With LDA, we obtain for wurtzite GaN ((0001) film at +3% biaxial strain, uniform polarization reversal through the layered hexagonal structure) (remark: the same calculation in r2SCAN+rVV10 missed its lab check; real films switch at far lower fields) an intrinsic coercive field from the path's steepest slope (forward) of 35.1 MV/cm and an intrinsic coercive field from the path's steepest slope (backward) of 35.0 MV/cm.
With LDA, we obtain for Lu-doped polar orthorhombic HfO₂ (Pca2₁) with Lu on 6.25% of cation sites and charge-compensating vacancies on 1.56% of O sites (σ = 0, Hf₃₀Lu₂O₆₃ SQS (one configuration), homogeneous P reversal through Pbcm, O anions traversing the metal planes) (remark: the same calculation in r2SCAN+rVV10 missed its lab check; real films switch at far lower fields) an intrinsic coercive field from the path's steepest slope (forward) of 19.7 MV/cm and an intrinsic coercive field from the path's steepest slope (backward) of 18.7 MV/cm.
Calculations on wurtzite Al0.83Sc0.17N with Lu on 12.5% of the cation sites (stress-free, one quasi-random Al34Sc8Lu6N48 cell, uniform polarization reversal through the layered hexagonal structure) with r2SCAN (remark: the same calculation in r2SCAN+rVV10 missed its lab check; real films switch at far lower fields) yield an intrinsic coercive field from the path's steepest slope (forward) of 17.5 MV/cm and an intrinsic coercive field from the path's steepest slope (backward) of 18.8 MV/cm.
Calculations on La-doped wurtzite Al₀.₆₇Sc₀.₃₃N with La on 8.33% of cation sites (+2% biaxially strained (0001) film, disorder represented by a single Al₂₈Sc₁₆La₄N₄₈ SQS, concerted polarization flip through the flat-layered hexagonal structure) with PBEsol (remark: the same calculation in r2SCAN+rVV10 missed its lab check; real films switch at far lower fields) yield an intrinsic coercive field from the path's steepest slope (forward) of 16.2 MV/cm and an intrinsic coercive field from the path's steepest slope (backward) of 16.7 MV/cm.
With r2SCAN, we obtain for wurtzite AlN with Sc on 25% of the cation sites ((0001) film at -2% biaxial strain, one quasi-random Al36Sc12N48 cell, uniform polarization reversal through the layered hexagonal structure) (remark: the same calculation in r2SCAN+rVV10 missed its lab check; real films switch at far lower fields) an intrinsic coercive field from the path's steepest slope (forward) of 35.7 MV/cm and an intrinsic coercive field from the path's steepest slope (backward) of 35.4 MV/cm.
With r2SCAN, we obtain for Hf₀.₅Zr₀.₅O₂ in the polar orthorhombic Pca2_1 structure with La replacing 3.12% and Ga replacing 3.12% of the cations, charge-balanced by vacancies on 1.56% of the O sites (σ = 0, one Hf₁₅Zr₁₅LaGaO₆₃ SQS supercell, coherent polarization reversal with polar/spacer layer exchange) (remark: the same calculation in r2SCAN+rVV10 missed its lab check; another path to the same state is lower; real films switch at far lower fields) an intrinsic coercive field from the path's steepest slope (forward) of 9.7 MV/cm and an intrinsic coercive field from the path's steepest slope (backward) of 10.3 MV/cm.
Calculations on Sn-doped polar orthorhombic HfO₂ (Pca2₁) with Sn on 18.8% of cation sites (σ = 0, one Hf₂₆Sn₆O₆₄ SQS supercell, coherent polarization reversal with polar/spacer layer exchange) with PBEsol (remark: the same calculation in r2SCAN+rVV10 missed its lab check; real films switch at far lower fields) yield an intrinsic coercive field from the path's steepest slope (forward) of 12.3 MV/cm and an intrinsic coercive field from the path's steepest slope (backward) of 13.9 MV/cm.
With r2SCAN, we obtain for Mg and Si co-doped wurtzite GaN (8.33% and 8.33% of cation sites, respectively) (zero pressure, single Ga₄₀Mg₄Si₄N₄₈ SQS realization, uniform (no nucleation or domain walls) switching through the layered hexagonal structure) (remark: the same calculation in r2SCAN+rVV10 missed its lab check; real films switch at far lower fields) an intrinsic coercive field from the path's steepest slope (forward) of 41.7 MV/cm and an intrinsic coercive field from the path's steepest slope (backward) of 43.1 MV/cm.